Simulation summary

Crystal & Case & Functional & Remark & Result \\
\hline
aqueous cleavage of the Si-O bond of SiF2-O in the ring SiF2O(SiH2O)4 (a cluster model of SiO2) by HF2⁻ & explicit solvation by 3 further H2O, 1 mol dm⁻³ etchant, by an associative mechanism & ωB97M-V/C-PCM//B3LYP-D4 & this method missed its lab check & Gibbs energy of the reactant complex relative to the separated reactants (25 °C) 27.0 kJ/mol; Gibbs energy of the first transition state relative to the separated reactants (Si-F forms, 25 °C) 30.2 kJ/mol; Gibbs energy of the first intermediate relative to the separated reactants (adduct, 25 °C) -1.7 kJ/mol; Gibbs energy of the second transition state relative to the separated reactants (Si-F forms and H transfer, 25 °C) 25.4 kJ/mol; Gibbs energy of the second intermediate relative to the separated reactants (adduct, 25 °C) 3.8 kJ/mol; Gibbs energy of the third intermediate relative to the separated reactants (adduct, 25 °C) -11.8 kJ/mol \\
the aqueous oxidation of the Si-Si bond of Si(OH)3-SiH3 (a cluster model of silicon) by HO2⁻ & 6 further explicit waters, etchant at 1 mol/L, multistep oxidation & ωB97M-V/C-PCM//B3LYP-D4 & this method missed its lab check & Gibbs energy of the reactant complex relative to the separated reactants (25 °C) -15.7 kJ/mol; Gibbs energy of the first transition state relative to the separated reactants (Si-O forms, 25 °C) 13.6 kJ/mol; Gibbs energy of the intermediate relative to the separated reactants (adduct, 25 °C) -2.3 kJ/mol; Gibbs energy of the second transition state relative to the separated reactants (Si-O forms, Si-Si breaks, O-O breaks and H transfer, 25 °C) 26.3 kJ/mol; Gibbs energy of the product complex relative to the separated reactants (25 °C) -566.5 kJ/mol \\
HCl attack on a Ga(OH)$_{2}$(H$_{2}$O)-NH$_{2}$ cluster representing GaN with Ga–N bond rupture in aqueous medium & 3 additional explicit water molecules, 1 M preassociated etchant, incoming ligand binds to the metal first & LC-ωPBE-D3(BJ)/SMD//B3LYP-D4 & this method missed its lab check; includes the metal's uptake of water; the metal may hold too few waters & Gibbs energy of the reactant complex relative to the separated reactants (25 °C) -16.9 kJ/mol; Gibbs energy of the first transition state relative to the separated reactants (Ga-Cl forms, 25 °C) -8.4 kJ/mol; Gibbs energy of the intermediate relative to the separated reactants (with the bond whole and a new group other than water on the metal, 25 °C) -30.5 kJ/mol; Gibbs energy of the second transition state relative to the separated reactants (Ga-N breaks, 25 °C) 13.1 kJ/mol; Gibbs energy of the product complex relative to the separated reactants (25 °C) -35.0 kJ/mol \\
cleavage of the Al-O bond in Al(OH)$_{2}$(H$_{2}$O)-OSi(OH)$_{3}$ (a model cluster for Al silicate) by aqueous H$_{3}$PO$_{4}$ & microsolvated by 3 extra waters, 1 mol/L etchant, metal binds the entering ligand first & ωB97M-V/C-PCM//B3LYP-D4 & this method missed its lab check; includes the metal's uptake of water; the metal may hold too few waters; forms with a further bridge, which can be much lower, were left out & Gibbs energy of the reactant complex relative to the separated reactants (25 °C) -11.1 kJ/mol; Gibbs energy of the first transition state relative to the separated reactants (Al-O forms, 25 °C) 7.9 kJ/mol; Gibbs energy of the first intermediate relative to the separated reactants (with the bond whole and a new group other than water on the metal, 25 °C) -6.3 kJ/mol; Gibbs energy of the second transition state relative to the separated reactants (2 H transfers, 25 °C) -1.9 kJ/mol; Gibbs energy of the second intermediate relative to the separated reactants (with the bond whole and a new group other than water on the metal, 25 °C) -49.1 kJ/mol; Gibbs energy of the third transition state relative to the separated reactants (2 H transfers, 25 °C) 0.0 kJ/mol \\
reaction of Si(OSiH$_{3}$)$_{2}$F–OSiH$_{3}$ (model compound for SiO$_{2}$) with HF and the H$_{3}$O⁺ ion that cleaves the Si–O linkage in water & explicit solvation by 3 extra waters, 1 molar etchant in preassociated form, associative channel & r2SCAN-D4/SMD//B3LYP-D4 & this method missed its lab check & Gibbs energy of the reactant complex relative to the separated reactants (25 °C) 33.5 kJ/mol; Gibbs energy of the first transition state relative to the separated reactants (Si-F forms and H transfer, 25 °C) 65.7 kJ/mol; Gibbs energy of the first intermediate relative to the separated reactants (adduct, 25 °C) 53.9 kJ/mol; Gibbs energy of the second transition state relative to the separated reactants (H transfer, 25 °C) 52.0 kJ/mol; Gibbs energy of the second intermediate relative to the separated reactants (adduct, 25 °C) 54.3 kJ/mol; Gibbs energy of the product complex relative to the separated reactants (25 °C) 31.3 kJ/mol \\
the aqueous cleavage of the W-O bond of WO2(OH)-OWO2OH (a cluster model of WO3) by NH3 & 3 further explicit waters, etchant at 1 mol/L, a path on which the metal first binds the new group & ωB97M-V/C-PCM//B3LYP-D4 & this method missed its lab check; includes the metal's uptake of water; the metal may hold too few waters; forms with a further bridge, which can be much lower, were left out & Gibbs energy of the reactant complex relative to the separated reactants (25 °C) -53.1 kJ/mol; Gibbs energy of the first transition state relative to the separated reactants (W-N forms and H transfer, 25 °C) 14.5 kJ/mol; Gibbs energy of the intermediate relative to the separated reactants (with the bond whole and a new group other than water on the metal, 25 °C) -83.8 kJ/mol; Gibbs energy of the second transition state relative to the separated reactants (W-O breaks, 25 °C) -17.4 kJ/mol; Gibbs energy of the product complex relative to the separated reactants (25 °C) -54.6 kJ/mol \\
Si-N bond breaking by H2O (H$_{3}$PO$_{4}$-assisted, aqueous, Si3N4 cluster model Si(NH$_{2}$)$_{3}$-NH$_{2}$) & explicit solvation by 3 further H2O, 1 mol dm⁻³ etchant, by an associative mechanism & DLPNO-CCSD(T)/CBS//B3LYP-D4 plus ωB97M-V/SMD solvation & this method missed its lab check & Gibbs energy of the reactant complex relative to the separated reactants (25 °C) -16.6 kJ/mol; Gibbs energy of the first transition state relative to the separated reactants (Si-O forms, 25 °C) 27.7 kJ/mol; Gibbs energy of the first intermediate relative to the separated reactants (adduct, 25 °C) -14.3 kJ/mol; Gibbs energy of the second transition state relative to the separated reactants (H transfer, 25 °C) 4.1 kJ/mol; Gibbs energy of the second intermediate relative to the separated reactants (adduct, 25 °C) -5.0 kJ/mol; Gibbs energy of the third intermediate relative to the separated reactants (adduct, 25 °C) -68.0 kJ/mol \\
the aqueous cleavage of the Si-Si bond of Si(GeH3)2(OH)-SiH3 (a cluster model of SiGe) by HF & 3 further explicit waters, etchant at 1 mol/L, associative path & PBE0-D3(BJ)/SMD//B3LYP-D4 & this method missed its lab check & Gibbs energy of the reactant complex relative to the separated reactants (25 °C) 14.3 kJ/mol; Gibbs energy of the first transition state relative to the separated reactants (Si-F forms and 2 H transfers, 25 °C) 61.1 kJ/mol; Gibbs energy of the intermediate relative to the separated reactants (adduct, 25 °C) 56.8 kJ/mol; Gibbs energy of the second transition state relative to the separated reactants (Si-Si breaks and 2 H transfers, 25 °C) 99.2 kJ/mol; Gibbs energy of the product complex relative to the separated reactants (25 °C) -65.8 kJ/mol \\
Si-H oxidation of SiF$_{3}$-H by H$_{2}$O$_{2}$(aq) & 3 extra explicit H2O, [etchant] = 1 M, multistep oxidation pathway & r2SCAN-D4/SMD//B3LYP-D4 & this method missed its lab check & Gibbs energy of the reactant complex relative to the separated reactants (25 °C) 28.4 kJ/mol; Gibbs energy of the intermediate relative to the separated reactants (adduct, 25 °C) 14.3 kJ/mol; Gibbs energy of the second transition state relative to the separated reactants (H-O forms, Si-H breaks, O-O breaks and H transfer, 25 °C) 23.3 kJ/mol; Gibbs energy of the product complex relative to the separated reactants (25 °C) -440.8 kJ/mol \\
cleavage of the In–O bond of the indium silicate cluster model In(OH)$_{2}$(H$_{2}$O)-OSi(OH)$_{3}$ by OH⁻ in water & with 3 extra water molecules treated explicitly, 1 mol L⁻¹ etchant, via hydrolysis & ωB97M-V/SMD//B3LYP-D4 & this method missed its lab check; includes the metal's uptake of water; the metal may hold too few waters; forms with a further bridge, which can be much lower, were left out & Gibbs energy of the reactant complex relative to the separated reactants (25 °C) -59.0 kJ/mol; Gibbs energy of the transition state relative to the separated reactants (In-O breaks, 25 °C) -34.6 kJ/mol; Gibbs energy of the product complex relative to the separated reactants (25 °C) -40.0 kJ/mol \\
aqueous oxidation of the Si-Si bond of Si(GeH3)(SiH3)(OH)-SiH3 (a cluster model of SiGe) by peracetic acid & 3 extra explicit H2O, [etchant] = 1 M, multistep oxidation pathway & r2SCAN-D4/SMD//B3LYP-D4 & this method missed its lab check & Gibbs energy of the reactant complex relative to the separated reactants (25 °C) 20.0 kJ/mol; Gibbs energy of the first transition state relative to the separated reactants (Si-O forms and 2 H transfers, 25 °C) 66.4 kJ/mol; Gibbs energy of the first intermediate relative to the separated reactants (adduct, 25 °C) 59.6 kJ/mol; Gibbs energy of the second transition state relative to the separated reactants (H transfer, 25 °C) 64.3 kJ/mol; Gibbs energy of the second intermediate relative to the separated reactants (adduct, 25 °C) 62.7 kJ/mol; Gibbs energy of the third transition state relative to the separated reactants (Si-O forms, Si-Si breaks, O-O breaks and 3 H transfers, 25 °C) 51.3 kJ/mol \\
aqueous cleavage of the Si-B bond of Si(OH)3-BH3⁻ (a cluster model of boron-doped silicon) by OH⁻ & 3 extra explicit H2O, [etchant] = 1 M, dissociative mechanism & ωB97M-V/C-PCM//B3LYP-D4 & this method missed its lab check; continuum solvation is poor at so high a charge & Gibbs energy of the reactant complex relative to the separated reactants (25 °C) 16.5 kJ/mol; Gibbs energy of the first transition state relative to the separated reactants (Si-B breaks and 2 H transfers, 25 °C) 138.4 kJ/mol; Gibbs energy of the intermediate relative to the separated reactants (with the bond broken and nothing in its place, 25 °C) 32.5 kJ/mol; Gibbs energy of the second transition state relative to the separated reactants (Si-O forms, 25 °C) 61.9 kJ/mol; Gibbs energy of the product complex relative to the separated reactants (25 °C) -105.4 kJ/mol \\